DFT results

Q: What does DFT-PBEsol give for Pb3Zn2S5 (C2/m)?
A: The computed Eg^dir is 0.376 eV.

Task: estimate the DFT (LDA) result for AgH4MoNSe4 (I-4).
Answer: hole effective mass mh* harmonically averaged over directions 1.052 m0